Simulation summary

Calculations on the (210) surface of MgRu2Ga2 (P4/mbm) (ending in half a plane of Mg over Ga) with r2SCAN yield an outward relaxation of surface Mg atoms relative to the slab center of -0.09 angstrom.
With r2SCAN with HSE06 band edges, we obtain for magnesium replacing lithium (Mg_Li) in orthorhombic Li3BS3 (Pnma) (4c site (0.0, 0.25, 0.05)) (remark: further charges may be stable) a number of unpaired electrons (q = +1) of 0.00 and a number of unpaired electrons (q = 0) of 1.
With r2SCAN, we obtain for the (011) surface of Magnéli phase V8O15 (O termination above O, O, 2 O and V) a workfunction of 5.31 eV.
With r2SCAN+rVV10 with HSE06 band edges, we obtain for Gd on In's site in InAsS3 (Cmc21) an emission FWHM at room temperature for hole capture in charge state -2 of 0.42 eV.
Calculations on a dilute Nb solute in epsilon-Cu3Sn (Pmmn) with r2SCAN (remark: it replaces Cu) yield a solution energy referenced to the solute chemical potential at saturation of 1.25 eV and a solute misfit volume of 9.1 Å³ per solute atom.
Calculations on chromium replacing copper (Cr_Cu) in wurtzite-stannite Cu2HgGeS4 (growth conditions giving the lowest defect formation energy) with r2SCAN with HSE06 band edges yield a defect formation energy at mid-gap of 1.50 eV.
Calculations on the (010) surface of Sr(AsF6)F (P-1) (ending in F over F) with r2SCAN yield an outward relaxation of surface F atoms relative to the slab center of 0.03 angstrom.
Calculations on the (110) surface of reidite (ZrSiO4) (2 O termination above ZrSi, from the bulk band edges) with HSE06 yield an ionization potential (IP) of 8.57 eV.
Calculations on an oxygen interstitial (O_i) in β-Si3N4 (P6_3/m) (growth conditions giving the lowest defect formation energy) with r2SCAN with HSE06 band edges yield a defect formation energy at mid-gap of 4.80 eV.
Calculations on a sulfur-on-molybdenum antisite (S_Mo) in 2H-MoSeS with r2SCAN+rVV10 with HSE06 band edges (remark: further charges may be stable) yield a number of unpaired electrons (q = 0) of 0.00, a number of unpaired electrons (q = -1) of 1 and a number of unpaired electrons (q = -2) of 0.00.
Calculations on the (001) surface of orthorhombic Ba2SiO4 (Pnma) (ending in Ba over 2 O) with r2SCAN yield a γ_surf of 0.66 J/m^2.
Calculations on platinum replacing molybdenum (Pt_Mo) in 2H-MoS2 (P6_3/mmc) (growth conditions giving the lowest defect formation energy) with r2SCAN+rVV10 with HSE06 band edges yield a defect formation energy at mid-gap of 3.36 eV.
Calculations on rhombohedral CaPd3V4O12 (R-3) with r2SCAN+U yield a net magnetic moment μ of 0.20 μ_B/atom.
Calculations on a strontium-on-calcium antisite (Sr_Ca) in monoclinic Sr2CaWO6 with r2SCAN with HSE06 band edges (remark: further charges may be stable) yield a 0–0 transition energy for electron capture starting from charge state +1 of 3.60 eV, a relaxation energy E_rel (electron capture, initial charge +1) of 1.47 eV, an average phonon energy ⟨ħω⟩ for electron trapping at a defect of charge +1 of 53 meV, a lower bound on the Huang–Rhys factor S for electron capture in charge state +1 of 27.8, a configuration-coordinate crossing-point barrier for electron capture by the +1 charge state of 0.76 eV and a luminescence band maximum for radiative capture of an electron by the defect with charge +1 of 2.12 eV.
With r2SCAN, we obtain for the (001) surface of orthorhombic VCoSi (Pnma) (V termination above Si, from the bulk band edges) a conduction band minimum below the vacuum level of 3.84 eV.
Calculations on Cl on C's site next to P on C's site in 4H-SiC (P63mc) with HSE06 yield an association energy for Fermi level in the middle of the gap (isolated defects minus complex) of -1.06 eV, an association energy for Fermi level at the conduction band minimum (isolated defects minus complex) of 0.19 eV and an association energy for neutral pair from neutral constituents (isolated defects minus complex) of 0.48 eV.